| Compound | Symmetry | System | Theory | Remark | Result |
|---|---|---|---|---|---|
| RbNbF3 | Pm-3m | - | PBE | - | average DOS within approximately ±0.2 eV of the Fermi level 1.231 states/eV per atom |
| Ru3IrO8 | Cmmm | +2% biaxial strain in the (010) plane, other dimensions held | PBE | - | average DOS within approximately ±0.4 eV of the Fermi level 0.611 states/eV per atom; strain energy 17.09 meV per atom; mean biaxial stress (tension positive) 12.60 GPa |
| Hf2Ag | I4/mmm | - | PBEsol | without LO-TO splitting | maximum zone-center phonon frequency (no LO-TO splitting) 161 cm^-1 |
| CuPt-ordered GaAlAs2 | - | - | WC | - | average volume per atom 23 Å^3/atom |